Calculated properties

At the r2SCAN+rVV10 level, monoclinic VNb4Ta18CrS16 in Pm, No. 6 (remark: the magnetic order is undecided) shows a magnetic moment per atom of 0.02 μB/atom.

According to r2SCAN+rVV10, orthorhombic CNCl in Pmmn, No. 59 has a magnetic moment per atom of 0.00 μB/atom.

At the r2SCAN meta-GGA level, Hf3MoN6 in Ibca shows a magnetic moment per atom of 0.00 μB/atom.

According to r2SCAN+rVV10, monoclinic VCuBiO6 in P2_1/m, No. 11 (remark: the magnetic order is undecided) has a magnetic moment per atom of 0.11 μB/atom.

According to r2SCAN meta-GGA, Al4TaNb3O16 in Pm has a magnetic moment per atom of 0.00 μB/atom.

According to r2SCAN meta-GGA, monoclinic MoCu2O6 in C2/m, No. 12 (remark: the magnetic order is undecided) has a magnetic moment per atom of 0.00 μB/atom.

At the r2SCAN meta-GGA level, monoclinic GaCu5O4 in P2_1/c, No. 14 shows a magnetic moment per atom of 0.00 μB/atom.

At the r2SCAN+rVV10 level, rhombohedral InScSe3 in R3m, No. 160 shows a magnetic moment per atom of 0.00 μB/atom.

At the r2SCAN+rVV10 level, hexagonal GaInSe3 in P6_1, No. 169 shows a magnetic moment per atom of 0.00 μB/atom.

At the r2SCAN+U level, monoclinic Cr5La5O14 in C2/c, No. 15 shows a magnetic moment per atom of 0.00 μB/atom.

At the r2SCAN meta-GGA level, triclinic La2SiO4 in P-1, No. 2 shows a magnetic moment per atom of 0.00 μB/atom.

At the r2SCAN meta-GGA level, BaSr2Fe4Ru2Ge6 in I4/mmm shows a magnetic moment per atom of 0.00 μB/atom.

At the r2SCAN+rVV10 level, trigonal AlNiSb in P-3m1, No. 164 shows a magnetic moment per atom of 0.00 μB/atom.

At the r2SCAN+U level, tetragonal Mo3O4 in I4_1/amd, No. 141 (remark: the magnetic order is undecided) shows a magnetic moment per atom of 0.00 μB/atom.

At the r2SCAN meta-GGA level, orthorhombic TlVH in Pmm2, No. 25 shows a magnetic moment per atom of 0.00 μB/atom.

At the r2SCAN meta-GGA level, orthorhombic Al3Er2N5 in Pmn2_1, No. 31 (remark: 4f moments left out) shows a magnetic moment per atom of 0.00 μB/atom.